Calculated properties

Compound & Space group & Case & Theory & Workfunction [eV] \\
\hline
HfTiMnNiSi2 & P21/m & (101) surface & r2SCAN+rVV10 & 4.1 \\
hexagonal Sc$_2$VFe$_3$(11$\bar{2}$2) & P6$_3$/mmc & - & DFT (r2SCAN) & 3.7 \\
monoclinic InSn$_3$Sb(110) & C2/m & - & r2SCAN+rVV10 & 4.3 \\
orthorhombic NbNiSi(011) & Cmcm & - & DFT (r2SCAN) & 4.1 \\
NiPd2 & Immm & (031) surface & DFT (r2SCAN) & 4.9 \\
tetragonal Mn$_4$CuAl$_4$Ge(120) & P4/m & - & DFT (r2SCAN) & 4.4 \\
Sc4O5 & I4/m & (101) surface & DFT (r2SCAN) & 2.9 \\
Cr4Pd & I4/mmm & (001) surface & r2SCAN+rVV10 & 4.3 \\
CaNi4Ga2 & P42/mnm & (201) surface, no spin & DFT (r2SCAN) & 3.3 \\
hexagonal chromium monotelluride(11$\bar{2}$8) & P6$_3$/mmc & - & DFT (r2SCAN) & 4.3 \\
tetragonal TaFe$_4$P$_2$(201) & P4$_2$/mnm & - & DFT (r2SCAN) & 4.4 \\
hexagonal FeRu(10$\bar{1}$2) & P6$_3$/mmc & - & DFT (r2SCAN) & 4.7 \\
tetragonal RuIr$_2$O$_6$(103) & P4$_2$/mnm & - & DFT (r2SCAN) & 5.3 \\
monoclinic Fe$_3$NbO$_6$(010) & Cc & - & DFT (r2SCAN) & 4.5 \\
tetragonal tellurium trioxide(111) & P4$_1$2$_1$2 & - & DFT (r2SCAN) & 7.5 \\
orthorhombic MnFe$_2$Pd(112) & Immm & - & DFT (r2SCAN) & 4.5 \\
Ruddlesden-Popper Sr3Mo2O7 & I4/mmm & (101) surface & DFT (r2SCAN) & 1.6 \\
In2Ge2Te & I41/amd & (110) surface & r2SCAN+rVV10 & 4.5 \\
hexagonal Ni$_3$Ga$_2$As(11$\bar{2}$1) & P$\bar{6}$m2 & non-spin-polarized & DFT (r2SCAN) & 4.7 \\
Ca3Ni4B4N3 & I4/mmm & (001) surface, no spin & DFT (r2SCAN) & 1.8 \\
Ti2MnC2H (001) & P4/nmm & - & DFT (r2SCAN) & 3.9 \\
tetragonal Fe$_2$Co$_4$AlSi(111) & P4/mmm & - & DFT (r2SCAN) & 4.4 \\
Co5SiB2 & I4/mcm & (112) surface & DFT (r2SCAN) & 4.4 \\
RuSb2O6 & P42/mnm & (211) surface & DFT (r2SCAN) & 5.2 \\
Hf2V2C3 & C2/m & (201) surface & DFT (r2SCAN) & 3.8 \\
V8GaC4 & C2/m & (201) surface & DFT (r2SCAN) & 4.1 \\
SrCu4As2 & R-3m & (10-14) surface & DFT (r2SCAN) & 3.8 \\
orthorhombic LaCoGe$_2$(110) & Cmcm & - & DFT (r2SCAN) & 3.0 \\
rhombohedral V$_2$Fe$_4$BeSi(01$\bar{1}$8) & R$\bar{3}$m & non-spin-polarized & DFT (r2SCAN) & 4.8 \\
tetragonal La$_2$ZnO$_2$(105) & I4/mmm & - & DFT (r2SCAN) & 2.7 \\
orthorhombic Ti$_2$NiB$_3$(109) & Pmmm & non-spin-polarized & DFT (r2SCAN) & 4.5 \\
monoclinic TaSbAs(20$\bar{3}$) & C2/m & - & DFT (r2SCAN) & 4.8 \\